Within RPBE//rev-vdW-DF2, H₂O* → OH* + H* on Mo(110) already carrying 4.5 × 10¹⁴ N(CH₃)₂/cm² (in-plane cell area 1.12 nm²) (remark: the layer rearranges into a higher form than its reference, and a lower one may exist; any barrier to entering the layer is left out) is found to have a TS energy vs. gas-phase reactant of 0.80 eV.
Within optB88-vdW//rev-vdW-DF2, CH₃OH(ads) → CH₃O(ads) + H(ads) on MeCp-covered Rh(211) (1.7 MeCp/nm²) (in-plane cell area 1.78 nm²) (remark: the same calculation in rev-vdW-DF2 missed its lab check on clean surfaces' barriers; the layer has a lower arrangement that the search missed; any barrier to entering the layer is left out) is found to have a TS energy vs. gas-phase reactant of -0.23 eV.
the conversion of adsorbed Ru(acac)2(CO)₂ into adsorbed Ru(acac)2(CO) plus adsorbed CO on Ru(0001) covered beforehand with 13.2 Al per nm² (1.59 nm² cell, acac: acetylacetonate) was studied in r2SCAN+rVV10//rev-vdW-DF2 (remark: the same calculation in rev-vdW-DF2 missed its lab check on clean surfaces' barriers; the barrier may be far too high, as the path may not begin at the reactant's lowest pose; the surface itself rearranges; the search may have missed a lower arrangement of the layer), where its TS energy vs. gas-phase reactant equals -2.36 eV.
the dissociation of adsorbed SiH₃CH₃ into adsorbed SiH₂CH₃ and H on the Co-covered, Si-terminated CoSi₂(111) surface (5.4 Co nm⁻²) (in-plane cell area 1.12 nm²) was studied in r2SCAN+rVV10//rev-vdW-DF2 (remark: the same calculation in rev-vdW-DF2 missed its lab check on clean surfaces' barriers; the saddle has no imaginary mode on a rigid slab; may include the slab's own magnetism; the top lies below the separated reactants or products), where its TS energy vs. gas-phase reactant equals -1.77 eV.
Within optB88-vdW//rev-vdW-DF2, the reaction HCOOH* → HCO* + OH* on Ir(211) precovered with 1.6 (Cp) per nm² (1.82 nm² cell) (remark: the same calculation in rev-vdW-DF2 missed its lab check on clean surfaces' barriers; any barrier to entering the layer is left out) is found to have a TS energy vs. gas-phase reactant of -0.67 eV.
the reaction AlH3(N(CH3)3)* → AlH3* + N(CH3)3* on Al-terminated RuAl(100) precovered with 1.9 PF3 per nm² (in-plane cell area 1.07 nm²) was studied in optB88-vdW//rev-vdW-DF2 (remark: the same calculation in rev-vdW-DF2 missed its lab check on clean surfaces' barriers; only an estimate, as no saddle converged; a reactant or product has no intact minimum), where its TS energy vs. gas-phase reactant equals -1.24 eV and its change in transition-state energy from the clean surface, with both energies relative to the gas equals 0.09 eV.
the reaction NiCp(NO)* → Ni(NO)* + (Cp)* on Si-terminated NiSi2(111) precovered with 5.2 I per nm² (in-plane cell area 1.15 nm²) was studied in rev-vdW-DF2 (remark: this method missed its lab check on clean surfaces' barriers), where its TS energy vs. gas-phase reactant equals 0.05 eV.
Within r2SCAN+rVV10//rev-vdW-DF2, the reaction Ni(CH2CHCH2)(Cp)* → Ni(CH2CHCH)(Cp)* + H* on Al/Ni-terminated NiAl(110) precovered with 22.4 Ni per nm² (0.94 nm² cell) (remark: the same calculation in rev-vdW-DF2 missed its lab check on clean surfaces' barriers; the surface itself rearranges; may include the slab's own magnetism; the layer rearranges into a higher form than its reference, and a lower one may exist; only an estimate, as no saddle converged) is found to have a TS energy vs. gas-phase reactant of -2.88 eV.
Within r2SCAN+rVV10//rev-vdW-DF2, the reaction Si2H6* → SiH3SiH2* + H* on Si-terminated MnP-type RhSi(011) (axes b < a < c) precovered with 4.4 PF3 per nm² (in-plane cell area 1.58 nm²) (remark: the same calculation in rev-vdW-DF2 missed its lab check on clean surfaces' barriers; any barrier to entering the layer is left out; the top lies below the separated reactants or products) is found to have a TS energy vs. gas-phase reactant of -0.39 eV.
Within r2SCAN+rVV10//rev-vdW-DF2, the reaction Cu(Me-amd)* → Cu* + Me-amd* on Al-terminated θ-CuAl2(001) precovered with 2.2 Me-amd per nm² (1.83 nm² cell, Me-amd: N,N'-dimethylacetamidinate) (remark: the same calculation in rev-vdW-DF2 missed its lab check on clean surfaces' barriers; the layer has a lower arrangement that the search missed; the saddle has no imaginary mode on a rigid slab; the surface itself rearranges; any barrier to entering the layer is left out) is found to have a TS energy vs. gas-phase reactant of -4.72 eV.
the reaction Al(EtCp)I2* → AlI2* + (EtCp)* on Al/Ir-terminated IrAl(110) was studied in optB88-vdW//rev-vdW-DF2 (remark: the same calculation in rev-vdW-DF2 missed its lab check; further bonds break past the saddle), where its TS energy vs. gas-phase reactant equals -2.78 eV.
the reaction Ni(CH2CHCH2)(Cp)* → Ni(CH2CHCH)(Cp)* + H* on Ni-terminated δ-Ni2Si(100) (axes b < a < c) precovered with 1.9 CH2CHCH2 per nm² (in-plane cell area 1.05 nm²) was studied in r2SCAN+rVV10//rev-vdW-DF2 (remark: the same calculation in rev-vdW-DF2 missed its lab check on clean surfaces' barriers; the layer rearranges into a higher form than its reference, and a lower one may exist), where its TS energy vs. gas-phase reactant equals -1.54 eV.
Within rev-vdW-DF2, the reaction ScCp3* → Sc(cyclo[CCHCHCHCH])Cp2* + H* on Sc/Si-terminated ScSi(010) (axes c < a < b) (remark: this method missed its lab check) is found to have a TS energy vs. gas-phase reactant of -1.56 eV.
Si₂Cl₆* → SiCl₂SiCl₃* + Cl* on Si-terminated NbSi₂(101̄2) with 7.8 Cl nm⁻² preadsorbed (in-plane cell area 1.53 nm²) was studied in optB88-vdW//rev-vdW-DF2 (remark: the same calculation in rev-vdW-DF2 missed its lab check on clean surfaces' barriers; the surface itself rearranges; counts from the reactant's rearranged layer; only an estimate, as no saddle converged), where its TS energy vs. gas-phase reactant equals 1.61 eV.
the reaction Si2H6* → SiH3SiH2* + H* on Si-terminated PtSi(011) (axes b < a < c) precovered with 3.8 CH3 per nm² (in-plane cell area 1.58 nm²) was studied in r2SCAN+rVV10//rev-vdW-DF2 (remark: the same calculation in rev-vdW-DF2 missed its lab check on clean surfaces' barriers; any barrier to entering the layer is left out), where its TS energy vs. gas-phase reactant equals -0.21 eV.
Within rev-vdW-DF2, the reaction Ti(CH3CH(CH3)O)4* → Ti(CH3CH(CH3)O)3(CH3C(CH3)O)* + H* on Si-terminated C54-TiSi2(111) precovered with 7.7 CH3 per nm² (in-plane cell area 1.82 nm²) (remark: this method missed its lab check on clean surfaces' barriers; the surface itself rearranges; a lower path may have been missed) is found to have a TS energy vs. gas-phase reactant of 1.31 eV.